| Formula | Symmetry | System | Method | Remark | Result |
|---|---|---|---|---|---|
| epsilon-GaSe | - | gold substituting for selenium (site 2 of 2), 1 in 16 | r2SCAN+D3(BJ) | doubtful: the moment doesn't fit the electron count, so bands are partly filled on this k-mesh | net spin magnetisation per cell 0.778 μ_B; largest on-site spin moment 0.090 μ_B |
| cubic C1 Mg2 | Fm-3m | tin substituting for magnesium, 1 in 32 | PBEsol | doubtful: the moment doesn't fit the electron count, so bands are partly filled on this k-mesh | net spin magnetisation per cell 0.963 μ_B; largest on-site spin moment 0.009 μ_B |
| triclinic Ga1 O2 P1 S2 | P1 | iodine substituting for sulfur (site 1 of 2), 1 in 12 | PBEsol | - | net spin magnetisation per cell 1 μ_B; largest on-site spin moment 0.131 μ_B |
| orthorhombic In4 N1 P3 | Amm2 | neutral indium monovacancy (next to 4 P), 32-atom cell | vdW-DF-cx | doubtful: the moment doesn't fit the electron count, so bands are partly filled on this k-mesh | net spin magnetisation per cell 0.529 μ_B; largest on-site spin moment 0.162 μ_B |
| geikielite (MgTiO3) | R-3 | Ru substituting for Ti, 1 in 14 | AM05 | - | net spin magnetisation per cell 2 μ_B; largest on-site spin moment 1.376 μ_B |
| Magnéli phase Ti6O11 | P-1 | phosphorus substituting for oxygen (site 1 of 11), 1 in 22 | HISS | - | net spin magnetisation per cell 3 μ_B; largest on-site spin moment 0.696 μ_B |
| rhombohedral Cu2 Ni3 Ru2 | R3m | silver substituting for copper (next to 6 Cu and 6 Ni), 25% Ag | r2SCAN | doubtful | net spin magnetisation per cell 4.202 μ_B |
| W2MoS5Te | P3m1 | neutral S vacancy (site 3 of 5), 36-atom cell | r2SCAN+D3(BJ) | - | net spin magnetisation per cell 0.075 μ_B; largest on-site spin moment 0.020 μ_B |